Simulation summary

crystal & space group & case & theory & remark & result \\
\hline
inverse trirutile O6V2W & - & N(O) center (site 2 of 2), 4.17% N & DFT (r2SCAN) & - & density of states within about 0.4 eV of the Fermi level 0.330 states/eV per atom; spin polarisation near the Fermi level 99.11 %; net spin moment of the cell 15 μB; largest spin moment on one atom 1.566 μB \\
Sn3Ge2Si7 & Cm & neutral Sn vacancy (next to 1 Ge, 1 Si and 2 Sn), 36-atom cell & DFT (r2SCAN) & - & density of states within about 0.4 eV of the Fermi level 0.119 states/eV per atom \\
TiW3 & R-3m & Re substituting for W, 1 in 24 & DFT-PBEsol & - & density of states within about 0.4 eV of the Fermi level 0.782 states/eV per atom \\
trigonal Hf3S3Se2Te & P3m1 & Sb(Te) center, 1 in 4 & DFT (r2SCAN) & - & density of states within about 0.4 eV of the Fermi level 0.152 states/eV per atom \\
monoclinic LaRhSi2 & P2_1/m & neutral Rh(Si) center (3-fold site), 32-atom cell & hybrid DFT (HSE06) & - & density of states within about 0.4 eV of the Fermi level 0.358 states/eV per atom \\
La7Pt28Al20Sn & R-3 & - & optB88-vdW & - & density of states within about 0.4 eV of the Fermi level 0.303 states/eV per atom \\
trigonal AgCu2Sb2Sr & P-3m1 & La(Sr) center, 1 in 4 & SG4 & - & density of states within about 0.4 eV of the Fermi level 0.367 states/eV per atom \\
tetragonal Pd9TeY2 & P4/mmm & - & r2SCAN+D3(BJ)-ATM & - & density of states within about 0.4 eV of the Fermi level 0.490 states/eV per atom \\
cubic indium metal (In) & P4_132 & - & r2SCAN+rVV10 & - & density of states within about 0.4 eV of the Fermi level 0.390 states/eV per atom \\
rhombohedral Al4C6Hf2Zr & R-3m & Zn(Al) center (site 1 of 2), 1 in 16 & DFT-PBEsol & - & density of states within about 0.4 eV of the Fermi level 0.171 states/eV per atom \\
trigonal BaCaGa2Pt2 & P-3m1 & neutral V(Ca) center, 24-atom cell & DFT-PBEsol & - & density of states within about 0.4 eV of the Fermi level 0.577 states/eV per atom \\
tetragonal Au2In & I4/mmm & Cu(Au) center, 1 in 18 & DFT-PBEsol & - & density of states within about 0.4 eV of the Fermi level 0.329 states/eV per atom \\
tetragonal CGe2 & I4_1/amd & neutral Ge(i) center, 30-atom cell & DFT (r2SCAN) & - & density of states within about 0.4 eV of the Fermi level 0.128 states/eV per atom \\
cubic AgIrSc2 & Fm-3m & neutral Ag(Sc) center, 32-atom cell & DFT-PBEsol & - & density of states within about 0.4 eV of the Fermi level 0.594 states/eV per atom \\
tetragonal Ca2P3Rh7Sc & I-4m2 & Y(Ca) center, 1 in 4 & MS-B86bl & - & density of states within about 0.4 eV of the Fermi level 0.594 states/eV per atom \\
monoclinic HfTe4Ti & P2/m & - & r2SCAN+rVV10 & - & density of states within about 0.4 eV of the Fermi level 0.383 states/eV per atom \\
tetragonal MoRu2Ti3 & P4/mmm & Au(Ru) center, 1 in 8 & HISS & - & density of states within about 0.4 eV of the Fermi level 0.479 states/eV per atom \\
tetragonal Mg5Si3 & I4/mcm & - & DFT-PBEsol & - & density of states within about 0.4 eV of the Fermi level 0.349 states/eV per atom \\
monoclinic Co3CuNi4 & P2/m & neutral Ni(Co) center (site 1 of 2), 32-atom cell & DFT (r2SCAN) & - & density of states within about 0.4 eV of the Fermi level 0.974 states/eV per atom; spin polarisation near the Fermi level -74.61 %; net spin moment of the cell 32.47 μB; largest spin moment on one atom 1.993 μB \\
hexagonal AuN2SiTi4 & P-6m2 & In(Si) center, 1 in 4 & DFT-PBEsol & - & density of states within about 0.4 eV of the Fermi level 0.477 states/eV per atom \\
hexagonal AuPt & P6_3/mmc & neutral Au(Pt) center, 48-atom cell & r2SCAN+SOC & - & density of states within about 0.4 eV of the Fermi level 0.584 states/eV per atom \\
triclinic B2La5N4O2 & P-1 & neutral V(La) center (6-fold site), 26-atom cell & DFT-PBEsol & doubtful: it relaxed to a cell whose proportions differ from the given one's by over 8% & density of states within about 0.4 eV of the Fermi level 0.160 states/eV per atom \\
hexagonal Ga3OZr5 & P6_3/mcm & Pb(Zr) center (17-fold site), 1 in 20 & SOGGA & - & density of states within about 0.4 eV of the Fermi level 0.623 states/eV per atom \\
orthorhombic C2N4Ti3Zr3 & Pmm2 & Hf(Zr) center (next to 6 N), 8.33% Hf & rMS-RPBEl & - & density of states within about 0.4 eV of the Fermi level 0.323 states/eV per atom \\
hexagonal HfNiP & P-6m2 & Al(Ni) center, 1 in 12 & hybrid DFT (HSE06) & - & density of states within about 0.4 eV of the Fermi level 0.345 states/eV per atom \\
monoclinic In2Ni6SbSn & P2 & Pb(In) center (site 2 of 2), 1 in 6 & OFR2 & - & density of states within about 0.4 eV of the Fermi level 0.607 states/eV per atom \\
orthorhombic Mo2S8TiW & Pmm2 & Re(Mo) center (site 2 of 2), 1 in 4 & HISS & - & density of states within about 0.4 eV of the Fermi level 0.120 states/eV per atom \\
monoclinic Mo3Nb4Ru7 & P2/m & - & DFT-PBEsol & - & density of states within about 0.4 eV of the Fermi level 0.710 states/eV per atom \\
monoclinic Sb6Y5Zr & C2/m & neutral Y(i) center, 36-atom cell & r2SCAN+SOC & - & density of states within about 0.4 eV of the Fermi level 0.409 states/eV per atom \\
orthorhombic C2CrU & Pnma & B(C) center (6-fold site), 1 in 16 & SOGGA & - & density of states within about 0.4 eV of the Fermi level 1.014 states/eV per atom \\
tetragonal HfO8Ti2W & P-4m2 & N(O) center (next to 1 Ti and 2 W), 3.12% N & TM & - & density of states within about 0.4 eV of the Fermi level 0.245 states/eV per atom \\
orthorhombic B4Cr3 & Immm & - & BEEF-vdW & - & density of states within about 0.4 eV of the Fermi level 0.670 states/eV per atom \\